First-principles data

HSE06 hybrid DFT gives Pb2DyTaO6 in C2/c (remark: 4f levels left out) a theoretical direct band gap of 3.72 eV.
r2SCAN+D4 gives Br1 I1 N2 Ti2 in Pmmn, orthorhombic a theoretical direct band gap of 0.12 eV.
HSE06 hybrid DFT gives Cu1 F4 Li1 in I4/mcm, tetragonal a theoretical direct band gap of 3.72 eV.
HSE06 hybrid DFT predicts that O4 Sb1 V1 in Pnna, orthorhombic has a theoretical direct band gap of 2.51 eV.